{"compound": "Ga₅P₄Sb", "space_group": "Cm", "system": "on the lattice of Ga5As4Sb", "method": "r2SCAN meta-GGA", "remark": "without LO-TO splitting", "highest-frequency Γ mode without LO–TO splitting [1/cm]": 336}
{"compound": "monoclinic gallium sesquioxide", "system": "+3% biaxial strain in the (010) plane, other dimensions held", "method": "GFN1-xTB (tight binding)", "ΔE vs. the undeformed cell [meV/atom]": 16.51, "avg. in-plane stress (+ = tension) [GPa]": 7.299}
{"compound": "Mg₅S₂Se₂Te₂Zn", "space_group": "P1", "method": "r2SCAN meta-GGA", "heat of formation [eV per atom]": -1.26}
{"compound": "PdPtZn₁₀", "space_group": "C2/m", "method": "r2SCAN meta-GGA", "mean atomic volume [Å^3/atom]": 13.9}
{"compound": "Co₃Pt", "space_group": "Pm3̄m", "method": "r2SCAN meta-GGA", "minimum optical phonon frequency ω_min at the Γ point (imaginary modes negative) [1/cm]": 124.4}
{"compound": "AsGa₂In₂Sb₃", "space_group": "Pmm2", "method": "rev-vdW-DF2", "heat of formation [eV per atom]": -0.11}
{"compound": "CuInLa", "space_group": "P6₃/mmc", "method": "r2SCAN meta-GGA", "remark": "doubtful: it relaxed to a cell whose proportions differ from the given one's by over 8%", "heat of formation [eV per atom]": -0.40}
{"compound": "CuNiP", "space_group": "F-43m", "method": "WC", "theoretical band gap Eg [eV]": 0.00}
{"compound": "CaH₆LuNa", "space_group": "P6̄", "system": "-1.5% biaxial strain in the (0001) plane", "method": "HSE06+BSE", "remark": "doubtful", "binding energy of the lowest zero-momentum exciton [eV]": 0.485, "energy of the first bright exciton [eV]": 4.266, "RI at 589 nm (incl. excitons)": 2.350}
{"compound": "lanthanum pyrosilicate", "space_group": "C2/m", "system": "on the lattice of La2Ti2O7", "method": "r2SCAN meta-GGA", "remark": "without LO-TO splitting", "highest-frequency Γ mode without LO–TO splitting [1/cm]": 931}
{"compound": "Au₂Nb₃", "space_group": "I4/mmm", "system": "+3% uniaxial strain along [100]", "method": "r2SCAN meta-GGA", "mean density of states in a window of roughly ±0.2 eV centred on EF [states/eV per atom]": 0.647, "ΔE vs. the undeformed cell [meV/atom]": 6.338, "axial stress under uniaxial loading (tensile positive) [GPa]": 3.667}
{"compound": "Au2MgZn", "space_group": "P4/mmm", "system": "on the lattice of Au2AgZn", "method": "PBEsol+SOC", "remark": "doubtful", "average electron speed at the Fermi level [10⁵ m/s]": 10.74}
{"compound": "MgS₅Zn₄", "space_group": "R3m", "method": "HSE06 hybrid DFT", "electron effective mass [m_e]": 0.21}
{"compound": "CuIn2", "space_group": "Fm-3m", "method": "LAK", "mean density of states in a window of roughly ±0.2 eV centred on EF [states/eV per atom]": 0.345, "average electron speed at the Fermi level [10⁵ m/s]": 12.74}
{"compound": "Ca₂GeN₄Zr", "space_group": "P2/m", "system": "at 4 GPa", "method": "r2SCAN meta-GGA", "mean atomic volume [Å^3/atom]": 12.2}
{"compound": "CSiSn₂", "space_group": "P3m1", "system": "+1% uniaxial strain along [0001]", "method": "PET-OMat-S (machine-learned potential)", "minimum optical phonon frequency ω_min at the Γ point (imaginary modes negative) [1/cm]": 60.26}